Calculated properties

* tetragonal MgHgSe2 (I-42d, no. 122): r²SCAN+rVV10 DOS effective mass of electrons m_de 0.14 m_0, electron effective mass in the lightest direction 0.14 m_0, maximum directional electron effective mass 0.15 m_0, vertical energy gap from the conduction band edge to the next band up 2.04 eV, density of states effective mass of holes m_dh 1.64 m_0, hole effective mass in the lightest direction 0.97 m_0
* tetragonal LiMnP (P4/nmm, no. 129): r²SCAN+rVV10 DOS effective mass of electrons m_de 1.42 m_0, electron effective mass in the lightest direction 0.69 m_0, maximum directional electron effective mass 0.92 m_0, vertical energy gap from the conduction band edge to the next band up 0.00 eV, density of states effective mass of holes m_dh 2.63 m_0, hole effective mass in the lightest direction 0.69 m_0
* monoclinic Ba2BiTaO6: DFT-r2SCAN DOS effective mass of electrons m_de 0.60 m_0, electron effective mass in the lightest direction 0.42 m_0, maximum directional electron effective mass 1.09 m_0, vertical energy gap from the conduction band edge to the next band up 0.35 eV, density of states effective mass of holes m_dh 0.84 m_0, hole effective mass in the lightest direction 0.41 m_0
* Rb2BiF5 (P4mm): DFT-r2SCAN DOS effective mass of electrons m_de 1.42 m_0, electron effective mass in the lightest direction 0.31 m_0, maximum directional electron effective mass 3.50 m_0, vertical energy gap from the conduction band edge to the next band up 0.91 eV, density of states effective mass of holes m_dh 3.54 m_0, hole effective mass in the lightest direction 0.85 m_0
* gamma-GeSe (P63mc): r²SCAN+D4 DOS effective mass of electrons m_de 1.41 m_0, smallest vertical gap to the next band up among states near the conduction band edge 0.12 eV, electron effective mass in the lightest direction 0.26 m_0, maximum directional electron effective mass 0.56 m_0, vertical energy gap from the conduction band edge to the next band up 0.27 eV, density of states effective mass of holes m_dh 1.15 m_0
* orthorhombic LiSr2CuAs2 (Pmmn, no. 59): r²SCAN+rVV10 DOS effective mass of electrons m_de 0.70 m_0, electron effective mass in the lightest direction 0.17 m_0, maximum directional electron effective mass 1.945 m_0, vertical energy gap from the conduction band edge to the next band up 0.27 eV, density of states effective mass of holes m_dh 0.359 m_0, hole effective mass in the lightest direction 0.151 m_0
* BaIn2Te4 (I-4): r²SCAN+rVV10 DOS effective mass of electrons m_de 0.33 m_0, electron effective mass in the lightest direction 0.21 m_0, maximum directional electron effective mass 0.96 m_0, vertical energy gap from the conduction band edge to the next band up 1.47 eV, density of states effective mass of holes m_dh 0.97 m_0, hole effective mass in the lightest direction 0.88 m_0
* scheelite-type CaMoO4 (I4_1/a, no. 88): DFT-r2SCAN DOS effective mass of electrons m_de 3.05 m_0, electron effective mass in the lightest direction 2.49 m_0, maximum directional electron effective mass 5.25 m_0, vertical energy gap from the conduction band edge to the next band up 0.42 eV, density of states effective mass of holes m_dh 6.05 m_0, hole effective mass in the lightest direction 2.20 m_0